First-principles data

LDA gives NiSi (space group P213, #198) (lattice fixed to that of IrSi) a DOS near EF (about ±0.2 eV) of 0.403 states/eV per atom.

PET-OMat-S (machine-learned potential) gives a sheet of MoSSe (remark: without LO-TO splitting) a maximum zone-center phonon frequency (no LO-TO splitting) of 380 cm-1.

LDA gives InSe (space group Pnnm) (started as P21/c) a calculated smallest valence-to-conduction band gap at the same k-point of 0.953 eV. Experiment gives InSe (hexagonal layered) a smallest direct gap of 1.4 eV.

PBE predicts that HfWO5 (space group Pmn21, #31) has an electron effective mass m* of 0.76 m_e.

HSE06 gives an ultrathin sheet of SnSSe an electron affinity χ of 4.96 eV.

revPBE gives CdHgS2 (space group P3m1) a calculated band gap Eg of 0.29 eV.

LDA gives CuCl2 (space group P4/mmm, #123) a mean Fermi speed of 4.405 10⁵ m/s, an elastic stiffness coefficient c11 of 175.6 GPa, an elastic stiffness coefficient c12 of 55.36 GPa, an elastic stiffness coefficient c13 of 3.70 GPa, an elastic stiffness coefficient c33 of 15.94 GPa and an elastic stiffness coefficient c44 of -2.95 GPa.

PBE gives an ultrathin sheet of CdBrI (+1.6% in-plane biaxial strain) (remark: doubtful) an ionization potential of 6.75 eV.

PBEsol predicts that NiSb (space group Fm-3m, #225) has a DOS near EF (about ±0.2 eV) of 0.629 states/eV per atom, a mean Fermi speed of 8.904 10⁵ m/s and a ΔE (vs. P63/mmc phase) of 291.9 meV per atom.

r²SCAN+rVV10 predicts that LiMg6InO8 (space group P4/mmm, #123) (remark: doubtful) has a reciprocal of the direction-averaged inverse hole effective mass of 1.504 m_e.

SevenNet-l3i5 (machine-learned potential) gives MgZrRuZn (space group F-43m, #216) a Hill shear modulus of 18.40 GPa, a Young's modulus (Voigt–Reuss–Hill average) of 52.15 GPa, an elastic stiffness coefficient c11 of 112.4 GPa, an elastic stiffness coefficient c12 of 101.2 GPa, an elastic stiffness coefficient c44 of 38.52 GPa and a νH of 0.417.

PBEsol predicts that MgCl2 (space group Pnnm, #58) has a density of 2.469 g/cm3, an avg. NN distance rNN of 2.478 angstrom, a lattice parameter a of 5.758 angstrom, a lattice constant b of 6.026 angstrom, a c-axis lattice parameter of 3.690 angstrom and an avg. NN distance at the Mg site (6 neighbors) of 2.499 angstrom. Experiment gives MgCl2 (rhombohedral, R-3m) a density of 2.32 g/cm³.